First-principles data

With PBE+D3(BJ), we obtain for CdI2-type MgBr2 a compression modulus of 20 GPa.